First-principles data

Within DFT-PBEsol, Cu2ZnGeS2Te2 in C2 (+2.4% biaxial strain in the (001) plane) is found to have a strain energy of 8.027 meV/atom and an average in-plane stress (tensile positive) of 2.358 GPa.
Within DFT-PBEsol, CuGaSi2O6 in R3, No. 146 (-1% biaxial strain in the (0001) plane) is found to have a strain energy of 3.298 meV/atom and an average in-plane stress (tensile positive) of -5.196 GPa.
Within rev-vdW-DF2, SiP2O6F2 in P-3, No. 147 (-0.75% biaxial strain in the (0001) plane) is found to have a strain energy of 0.694 meV/atom and an average in-plane stress (tensile positive) of -1.016 GPa.
calcium orthostannate (Ca2SnO4) in Pbam, No. 55 (-1.5% biaxial strain in the (010) plane) was studied in rigid-ion Morse (force field), where its strain energy equals 4.103 meV/atom and its average in-plane stress (tensile positive) equals -3.365 GPa.
HfTe5 in Cmcm (-4.5% uniaxial strain along [100]) was studied in PET-MAD-S 1.6+D3(BJ) (machine-learned potential), where its strain energy equals 13.88 meV/atom and its uniaxial stress σ (positive in tension) equals -3.087 GPa.
Within r2SCAN+D3(BJ), A7 antimony (+4.5% shear strain between [11-20] and [0001]) is found to have a strain energy of 6.945 meV/atom and a shearing stress (τ) of 1.688 GPa.
Within PET-MAD-S 1.6 (machine-learned potential), AuCu3Sn4 in C2/m, No. 12 (-0.8% biaxial strain in the (100) plane) is found to have a strain energy of 1.250 meV/atom and an average in-plane stress (tensile positive) of -1.251 GPa.
Within DFT-PBEsol, Sn3Ge12Pb in P3m1 (-1% uniaxial strain along [11-20]) is found to have a strain energy of 0.534 meV/atom and a uniaxial stress σ (positive in tension) of -0.639 GPa.
Within DFT-r2SCAN, In2Al4P3Sb3 in P3m1, No. 156 (-1% biaxial strain in the (0001) plane) is found to have a strain energy of 2.257 meV/atom and an average in-plane stress (tensile positive) of -1.381 GPa.
Within rev-vdW-DF2, Li2RhGa in F-43m, No. 216 (+2.4% biaxial strain in the (001) plane) (remark: doubtful) is found to have a strain energy of 4.644 meV/atom.
Within rigid-ion Morse (force field), Sr2Sc2O5 in P4/mmm, No. 123 (-1.5% biaxial strain in the (100) plane) is found to have a strain energy of 3.372 meV/atom and an average in-plane stress (tensile positive) of -2.574 GPa.
Within DFT-r2SCAN, Pb3Sn3Se4Te2 in C2/m, No. 12 (+4.5% shear strain between [010] and [001]) is found to have a strain energy of 3.332 meV/atom and a shearing stress (τ) of 0.786 GPa.
orthorhombic perovskite strontium molybdate(IV) in Imma, No. 74 (-1.6% biaxial strain in the (001) plane) was studied in PET-OMAD-S (machine-learned potential), where its strain energy equals 4.590 meV/atom and its average in-plane stress (tensile positive) equals -3.920 GPa.
Gd6CoTe2 in P-62m, No. 189 (-3% uniaxial strain along [0001], other dimensions held) was studied in MACE-MPA-0 (machine-learned potential), where its strain energy equals 8.343 meV/atom and its uniaxial stress σ (positive in tension) equals -3.417 GPa.
digallium pentatelluride (Ga2Te5) in Cmc21, No. 36 (+1.6% uniaxial strain along [100], other dimensions held) was studied in rev-vdW-DF2, where its strain energy equals 1.464 meV/atom and its uniaxial stress σ (positive in tension) equals 0.956 GPa.
Au6InSb in Pmm2 (+3% uniaxial strain along [100], other dimensions held) was studied in DFT-PBEsol, where its strain energy equals 7.482 meV/atom and its uniaxial stress σ (positive in tension) equals 4.298 GPa.